Computed values

[GGA-PBEsol] TiNb12Al3 (space group Pmmm), neutral Nb vacancy (site 2 of 5), 32-atom cell: density of states N(E) averaged over approximately EF ± 0.4 eV = 1.034 states/eV per atom
[rMS-RPBEl] CuBaSi (space group P4/nmm), Hᵢ×, 24-atom supercell, referenced to the pure elements (remark: doubtful: it includes the strain energy of another functional's geometry): ΔEf = -0.19 eV
[HSE] Al₂MgO₄ (space group Cmcm), P_{Mg}, 10% P doping: lattice parameter a = 2.778 Å, b-axis length = 9.190 Å, lattice parameter c = 9.452 Å, average bond length at the dopant site (6 nearest neighbors) = 2.283 Å, relative change in mean atomic volume = 1.562 %
[HSE] Pt₃RhNb(001) (space group Cmcm), t_film = 3.9 Å: work function φ = 5.04 eV
[GGA-PBEsol] IrMnLiO₆ (space group P312) (remark: doubtful): frequency of the lowest Γ-point optical mode (negative values denote imaginary frequencies) = 177.5 cm-1
[PET-OMAD-S (machine-learned potential)] V3W3Mo2 (space group Immm), (100) surface, 4.6 Å film: γ_surf = 3.56 J/m^2
[WC] SrHOBr(112̄0) (space group P6₃mc), t_film = 4.1 Å: electron affinity = 1.12 eV
[r²SCAN+SOC] HfTi3Nb2N6 (space group P4/mmm), Zr substituting for Hf, 1 in 4 (remark: doubtful: it includes the strain energy of another functional's geometry): ΔE_sub = 0.02 eV
[MACE-MPA-0 (machine-learned potential)] Sc₂Ba₂Sb₂P (space group I4/mmm): mean atomic volume = 31.9 A^3/atom
[HSE] WTa₆C₇ (space group C2/m), V_{C}× (site 3 of 4), 56-atom supercell, referenced to the pure elements (remark: doubtful: it includes the strain energy of another functional's geometry): ΔEf = 0.16 eV
[GGA-PBEsol] Na3VTe4 (space group R3m): mean atomic volume = 29.3 A^3/atom
[r²SCANh] BiNa₂SbO₄ (space group C2): calculated max. energy gap near EF = 2.065 eV, calculated highest occupied to lowest unoccupied eigenvalue gap = 2.065 eV